[r²SCAN] HfZrMnFeSi2 (Pmc21) (remark: the magnetic order is undecided): magnetic moment = 0.78 μB/atom
[QSGW] GaInSb₂ (Pna2₁): least direct gap by QSGW = 0.61 eV [measured: Ga0.5In0.5Sb (alloy, F-43m): band gap = 0.34 eV]
[r²SCAN] half-Heusler SnIrMn: density = 10.52 g/cm³, energy above competing phases = 24 meV/atom, cohesive energy = 4.87 eV/atom, states at Fermi level = 0.42 per eV per atom
[band alignment in G0W0 (on r2SCAN's bands)] Al₇ScN₈(001) slab (Cm) (remark: from the mean of two faces 1.8 eV apart; about 0.4 eV more on a face of like energy): ionisation energy by G0W0 at the most stable face = 6.82 eV, electron affinity by G0W0 = 0.84 eV
[r²SCAN] Nb₃₆O₃₇ (Cmmm): magnetic moment = 0.00 μB/atom
[r2SCAN+U] CuN₂O₆ (Pbca): bulk modulus = 36 GPa
[r2SCAN+rVV10] SrPdSn2O6 (Cmmm): density = 6.75 g/cm³, energy above competing phases = 43 meV/atom, cohesive energy = 5.00 eV/atom
[r2SCAN+rVV10] TlGa₂B₃O₉ (Cc): formation energy = -2.14 eV/atom
[r²SCAN] L12 Pt₃Co: shear modulus = 97 GPa, Young's modulus = 257 GPa
[r²SCAN] Ba4Nb12O19 (Cmmm): shear modulus = 111 GPa, Young's modulus = 280 GPa
[HSE06] GaSeBr (P3m1): computed band gap = 2.60 eV
[r²SCAN] Al₄Re₂₄Ta(310) slab (I4̄3m): surface energy = 3.16 J/m2
[r2SCAN+rVV10] Ba₄Ti₂O₉ (Pmma): volume = 14.6 Å³/atom
[r2SCAN+U] WYO₄(010) slab (Cmmm): surface energy = 0.88 J/m2
[r²SCAN] ZnRh₄NbMg₄ (Cmmm): bulk modulus = 97 GPa
[r²SCAN] GaPtMg₂(101̄0) slab (P6₃/mmc): surface energy = 1.22 J/m2
[the study of doping limits (r2SCAN, against HSE06's band edges)] AuNa₅O₃ (Ibam): n-type doping limit below the conduction-band bottom = 0.70 eV
[HSE06+D3] YIrW3Se12 (P312): computed least direct gap = 1.53 eV, computed band gap with spin-orbit coupling = 1.33 eV, density = 4.74 g/cm³, energy above competing phases = 448 meV/atom
[r2SCAN+rVV10] Ag2GeTeS2 (Imm2), (011) surface: surface energy = 0.38 J/m2
[r²SCAN] AlRbAs₂S₅(111̄) slab (P1): surface energy = 0.33 J/m2
[r²SCAN] Pt₆Nb₄Ti₅B₁₈ (R3̄m): formation energy = -0.78 eV/atom
[NEVPT2] Cd₅SeS₄ (R3m): energy of Co²⁺'s ⁴T1(F) band = 0.69 eV, energy of Co²⁺'s ⁴T1(P) band = 2.25 eV
[r2SCAN+U] ScWO4 (Cmmm): density = 6.93 g/cm³, energy above competing phases = -14 meV/atom
[r²SCAN] Al₂HfGe (I4/mmm): magnetic moment = 0.00 μB/atom